compound; symmetry; method; result
C2H8N8O6Sr; C2/c, no. 15; r2SCAN+rVV10; "mean Bader basin volume V_Bader of Sr 16.4 Å3; mean Bader basin volume V_Bader of C 7.8 Å3; mean Bader basin volume V_Bader of O 17.3 Å3; mean Bader basin volume V_Bader of N 11.6 Å3; mean Bader basin volume V_Bader of H 2.0 Å3"
Zr2Ni4ZnAl; P-3m1; r²SCAN; "mean Bader basin volume V_Bader of Zr 13.7 Å3; mean Bader basin volume V_Bader of Ni 16.5 Å3; mean Bader basin volume V_Bader of Zn 13.7 Å3; mean Bader basin volume V_Bader of Al 8.0 Å3"
In2PdBaSi; I4mm, no. 107; r²SCAN; "mean Bader basin volume V_Bader of Ba 26.1 Å3; mean Bader basin volume V_Bader of Pd 24.5 Å3; mean Bader basin volume V_Bader of In 23.4 Å3; mean Bader basin volume V_Bader of Si 24.7 Å3"
In2PdCe; Cmcm, no. 63; r²SCAN; "mean Bader basin volume V_Bader of Ce 22.7 Å3; mean Bader basin volume V_Bader of Pd 23.2 Å3; mean Bader basin volume V_Bader of In 23.7 Å3"
ordered Rb0.5K0.5S; P-62m, no. 189; r2SCAN+rVV10; "mean Bader basin volume V_Bader of Rb 29.3 Å3; mean Bader basin volume V_Bader of K 22.6 Å3; mean Bader basin volume V_Bader of S 35.9 Å3"
La6SiSe2S3; C2/m, no. 12; r2SCAN+rVV10; "mean Bader basin volume V_Bader of La 23.1 Å3; mean Bader basin volume V_Bader of Si 34.4 Å3; mean Bader basin volume V_Bader of Se 32.6 Å3; mean Bader basin volume V_Bader of S 28.9 Å3"
LaPd2Al5; Immm; r²SCAN; "mean Bader basin volume V_Bader of La 22.9 Å3; mean Bader basin volume V_Bader of Pd 32.8 Å3; mean Bader basin volume V_Bader of Al 12.0 Å3"
LaNi12; I4/mmm; r²SCAN; "mean Bader basin volume V_Bader of La 18.4 Å3; mean Bader basin volume V_Bader of Ni 11.7 Å3"
TaLiH4; P4/mmm, no. 123; r²SCAN; "mean Bader basin volume V_Bader of Li 3.2 Å3; mean Bader basin volume V_Bader of Ta 13.8 Å3; mean Bader basin volume V_Bader of H 7.0 Å3"
HfLaSb; I4/mmm, no. 139; r2SCAN+rVV10; "mean Bader basin volume V_Bader of La 26.8 Å3; mean Bader basin volume V_Bader of Hf 20.8 Å3; mean Bader basin volume V_Bader of Sb 35.0 Å3"
C4H4N2; P21/c, no. 14; r2SCAN+rVV10; "mean Bader basin volume V_Bader of C 9.7 Å3; mean Bader basin volume V_Bader of H 6.1 Å3; mean Bader basin volume V_Bader of N 15.8 Å3"
Zn3Pt2Ca2; C2/m, no. 12; r²SCAN; "mean Bader basin volume V_Bader of Ca 14.1 Å3; mean Bader basin volume V_Bader of Pt 27.5 Å3; mean Bader basin volume V_Bader of Zn 17.9 Å3"
InIr5Y2Si2; P4/mbm, no. 127; r²SCAN; "mean Bader basin volume V_Bader of Y 13.3 Å3; mean Bader basin volume V_Bader of Ir 21.5 Å3; mean Bader basin volume V_Bader of In 15.9 Å3; mean Bader basin volume V_Bader of Si 8.7 Å3"
SnPdMg2; Pmmn, no. 59; r²SCAN; "mean Bader basin volume V_Bader of Mg 6.3 Å3; mean Bader basin volume V_Bader of Pd 29.5 Å3; mean Bader basin volume V_Bader of Sn 32.5 Å3"
GaCuRhSc; F-43m, no. 216; r²SCAN; "mean Bader basin volume V_Bader of Sc 9.8 Å3; mean Bader basin volume V_Bader of Rh 20.3 Å3; mean Bader basin volume V_Bader of Cu 14.5 Å3; mean Bader basin volume V_Bader of Ga 14.6 Å3"
Bi2Pd3; Ibam, no. 72; r²SCAN; "mean Bader basin volume V_Bader of Pd 18.7 Å3; mean Bader basin volume V_Bader of Bi 23.6 Å3"